Computed values

Sr2Zn2In2GaPb3 (No. 5)
functional: DFT-r2SCAN
mean first-shell distance ⟨R⟩ for the Pb site: 3.108 angstrom